Simulation summary

Within harmonic transition-state theory on RPBE//rev-vdW-DF2, the reaction MoF6* → MoF5* + F* on Mo(110) precovered with 10.7 H per nm² (1.12 nm² cell) (remark: the barrier may be too low, as DFT didn't follow the whole path; no saddle was found on the path; may be too fast, as any rise to the separated fragments isn't counted) is found to have a log10 of the reaction probability per collision from the gas (300 °C, if the layer doesn't block it) of 0.0. Within harmonic transition-state theory on optB88-vdW//rev-vdW-DF2, the reaction Rh(cod)(Cp)* → Rh(cyclo[CH2CH2CHCHCH2CHCHCH])(Cp)* + H* on Rh(111) precovered with 3.8 NH per nm² (1.57 nm² cell, cod: 1,5-cyclooctadiene) (remark: the same calculation in rev-vdW-DF2 missed its lab check on clean surfaces' barriers; any barrier to entering the layer is left out; may be too fast, as any rise to the separated fragments isn't counted) is found to have a log10 of the reaction probability per collision from the gas (300 °C, if the layer doesn't block it) of -0.2. the reaction Ru(cymene)(tmm)* → Ru(cyclo[C(CH(CH3)2)CHCHC(CH2)CHCH])(tmm)* + H* on Ru(0001) precovered with 5.0 H per nm² (1.59 nm² cell, cymene: p-cymene, tmm: trimethylenemethane) was studied in harmonic transition-state theory on r²SCAN+rVV10//rev-vdW-DF2 (remark: the same calculation in rev-vdW-DF2 missed its lab check on clean surfaces' barriers; the search may have missed a lower arrangement of the layer; any barrier to entering the layer is left out; may be too fast, as any rise to the separated fragments isn't counted), where its log10 of the reaction probability per collision from the gas (300 °C, if the layer doesn't block it) equals 0.0.